Formula & Space group & Theory & Formation enthalpy [eV/atom] \\
\hline
AgAl$_{2}$AsSe$_{2}$ & I$\bar{4}$m2 & BEEF-vdW & -0.55 \\